DFT results

Task: estimate the r²SCAN result for MgCa$_{2}$P$_{2}$ [Cmc2$_{1}$].
Answer: enthalpy of formation -1.25 eV atom⁻¹

Q: What does r2SCAN+U give for MgMnC$_{2}$O$_{6}$ [R-3]?
A: The enthalpy of formation is -2.08 eV atom⁻¹.

Q: What does r²SCAN give for Sr$_{2}$SeO$_{5}$ [I4mm]?
A: The enthalpy of formation is -2.06 eV atom⁻¹.

Task: estimate the r²SCAN result for AgIrS$_{2}$O$_{8}$ [C2/m].
Answer: enthalpy of formation -1.08 eV atom⁻¹